First-principles data

derived from HSE06, and from the study of doping limits (r2SCAN+rVV10, against HSE06's band edges) run on stannite CuGaSe4Zn2 finished: doping-limit window width = 0.99 eV
DFT (r2SCAN) run on Lu3Tl (space group P63/mmc) finished: formation energy = -0.18 eV atom⁻¹
DFT (r2SCAN) run on BiGeKTe3 (space group P3m1), neutral Te vacancy finished: net magnetic moment of the vacancy supercell relative to the pristine supercell = 0.00 μB
HSEsol run on AuCa16O32Si7 (space group Cm) (remark: the magnetic order is undecided) finished: maximum magnetic moment on an individual atom = 0.75 μB, μ_0M_s = 0.05 T